Computed values

With r2SCAN with HSE06 band edges, we obtain for the point defect V_{Ge} in triclinic Ge7Si25 [P1] (1a site at (1.0, 0.99, 0.25)) (remark: further charges may be stable) a number of unpaired spins in charge state 0 of 0.00, a number of unpaired spins in charge state -1 of 1 and a number of unpaired spins in charge state -2 of 0.00.